First-principles data

* GeO2, Al migration by the interstitial mechanism, α-quartz, charge +3: CCSD(T) embedded in RPA+ (remark: this method missed its lab check) activation energy for migration along [0 0 1] 0.40 eV
* (1 1 1)-oriented Co2 K6 O5 surface (P42/mnm), top layer K, then K and 2 K, from the bulk band edges: HSE E_vac − E_VBM 2.5 eV
* (1 0 0)-oriented orthorhombic Sc2Mo3O12 surface, top layer O, then O and MoO, from the bulk band edges: r²SCAN E_vac − E_VBM 8.6 eV
* (0001)-oriented B2 Rh6 Sn5 surface (P-62m), top layer half a plane of Sn2B, then 3 Rh: r²SCAN mean in-plane tensile surface stress -0.1 N/m